Calculated properties

With DFT (PBEsol), we obtain for MnCd2 (P4/mmm) (remark: not the ground state) an electronic DOS in a window of about ±0.2 eV centered on the Fermi energy of 0.681 states/eV per atom, an avg. Fermi velocity v_F of 5.110 10⁵ m/s, an electron spin polarization in an energy window around E_F of -44.32 %, an arithmetic mean of the Voigt and Reuss shear moduli of 29.06 GPa, a VRH Young's modulus of 75.41 GPa and a C11 of 113.4 GPa.
With PET-OMat-S (machine-learned potential), we obtain for YAu2Sn2 (P4/nmm) a lowest zone-center optical phonon frequency (negative if imaginary) of -32.18 cm^-1.
Calculations on C6H6N2OS2 (P2_1) with r2SCAN+D3(BJ) (remark: without LO-TO splitting) yield a highest phonon wavenumber at q = 0 (without LO–TO splitting) of 3543 cm^-1.
Calculations on Pb5CdS3Te3 (P3m1) with DFT (r2SCAN) yield a formation energy of -0.55 eV atom⁻¹.
Calculations on In2Al5As4P3 (R3m) with DFT (PBEsol) yield a harmonic average of the effective mass of holes over crystal directions of 0.256 m_e.
Calculations on VS2 (P42/mnm) (+3.38% shear strain between [001] and [110]) with OFR2 yield an electronic DOS in a window of about ±0.2 eV centered on the Fermi energy of 0.845 states/eV per atom, an E(ε) − E(0) of 4.321 meV atom⁻¹ and a shear stress σ_s of 2.444 GPa.
Calculations on Cs5CuAs2 (R-3m) with hybrid DFT (HSE06) yield a calculated lowest direct band-gap energy E_dir of 1.889 eV.
Calculations on HfSn4Se10 (P-3m1) (+0.5% isotropic strain within the (0001) plane) with rev-vdW-DF2 yield a V/N of 26.2 Å³/atom.
Calculations on BaCu2GeS4 (I-42m) with MACE-MPA-0 (machine-learned potential) yield a lowest zone-center optical phonon frequency (negative if imaginary) of 43.12 cm^-1.
With DFT-LDA, we obtain for CClN (I4mm) (4.5 GPa) a harmonic average of the effective mass of holes over crystal directions of 1.173 m_e.
With DFT-LDA, we obtain for V4TaC5 (I4/m) an electronic DOS in a window of about ±0.2 eV centered on the Fermi energy of 0.556 states/eV per atom.
With DFT-LDA, we obtain for CdPb4Se3Te2 (Cm) an electron band mass of 0.15 m_e.
Calculations on ZrNbTi2V2Ru2 (P-4m2) with MS-PBEl yield a net spin moment of 0.00 μB/atom.
Calculations on pyrite-type PbO2 with DFT-LDA yield an isotropic aggregate V_P of 4.794 km s⁻¹, a transverse acoustic velocity v_T in polycrystalline form of 2.443 km s⁻¹ and a Θ_D (elastic) of 346.6 K.
Calculations on Na2NiO2 (Immm) (-1.5% isotropic strain within the (100) plane) with mBJ (remark: doubtful) yield a harmonic average of the effective mass of holes over crystal directions of 4.243 m_e.
With DFT (r2SCAN), we obtain for KAlTe2 (Immm) a crystallographic density D_x of 3.346 g/cm³, an average distance from each atom to its closest neighbor of 2.856 Å, an a of 6.483 Å, a cell parameter along the b axis of 7.856 Å, a c of 12.52 Å and a minimum nearest-neighbour distance for Al of 2.602 Å.
Calculations on YTi3N4 (P63/mmc) with DFT (r2SCAN) yield a V/N of 10.5 Å³/atom.
With DFT (PBEsol), we obtain for MgCu2ZnO4 (C2) (remark: doubtful) a net spin moment of 0.12 μB/atom.
Calculations on AgZnGaS3 (Cm) with mBJ (remark: doubtful) yield a harmonic average of the effective mass of holes over crystal directions of 1.485 m_e.
With TASK, we obtain for SO3 (P2_1/c) a median optical excitation energy of 12.72 eV.
With DFT (r2SCAN), we obtain for ordered Cs0.5Rb0.5LaO2 (P-6m2) a photon energy at which the absorption coefficient reaches 10 μm⁻¹ of 4.615 eV, a reflectivity R(λ = 589 nm) of 11.16 %, a n at 589 nm of 2.003, an extinction coefficient κ (λ = 589 nm) of 0.000, a n at 193 nm of 2.257 and an extinction coefficient κ (λ = 193 nm) of 0.826.
Calculations on Y3Te2S2 (C2/m) with DFT (PBEsol) yield a V/N of 28.6 Å³/atom.
With rVV10, we obtain for C16H10ZnN4O2 (P-1) (-2.4% uniaxial deformation along [100]) a harmonic average of the effective mass of holes over crystal directions of 2.402 m_e, an E(ε) − E(0) of 0.098 meV atom⁻¹ and a uniaxial normal stress (compression negative) of -0.119 GPa.
With DFT (PBEsol), we obtain for V4Pt5Pd (P4/mmm) a C33 of 424.6 GPa, a C44 of 145.6 GPa, a Poisson's ratio (Voigt–Reuss–Hill average) of 0.282, an isotropic aggregate V_P of 5.375 km s⁻¹, a transverse acoustic velocity v_T in polycrystalline form of 2.961 km s⁻¹ and a Θ_D (elastic) of 408.1 K.
Calculations on YGe2 (I4/mmm) with PET-OMAD-S (machine-learned potential) yield a V/N of 20.2 Å³/atom.
Calculations on HfSi3Se8 (C2/m) with SevenNet-l3i5 (machine-learned potential) yield an arithmetic mean of the Voigt and Reuss shear moduli of 25.18 GPa, a VRH Young's modulus of 63.96 GPa, a Poisson's ratio (Voigt–Reuss–Hill average) of 0.270, an isotropic aggregate V_P of 3.830 km s⁻¹, a transverse acoustic velocity v_T in polycrystalline form of 2.149 km s⁻¹ and a Θ_D (elastic) of 251.4 K.
Calculations on Ti4Ru (R-3m) with DFT (PBEsol) yield an electronic DOS in a window of about ±0.2 eV centered on the Fermi energy of 1.026 states/eV per atom.
With DFT (r2SCAN), we obtain for Mg2HfPb (P4/mmm) an electronic DOS in a window of about ±0.2 eV centered on the Fermi energy of 0.408 states/eV per atom and an avg. Fermi velocity v_F of 6.451 10⁵ m/s.
With PET-OMat-S (machine-learned potential), we obtain for Li3BrI2 (Imm2) a V/N of 30.6 Å³/atom.
Calculations on CsSrBi (P4/nmm) with HSEsol yield a calculated lowest direct band-gap energy E_dir of 1.317 eV, a harmonic average of the effective mass of holes over crystal directions of 1.000 m_e and a median optical excitation energy of 3.448 eV.
With rev-vdW-DF2, we obtain for W3SeS (Cmcm) a formation energy of 0.00 eV atom⁻¹.
Calculations on SrPt2Zn3 (Cmcm) with DFT (r2SCAN) yield a formation energy of -0.67 eV atom⁻¹.